DFT results

CsY₂CuS₄ (space group #63); HSE06; calculated lowest direct bandgap 2.04 eV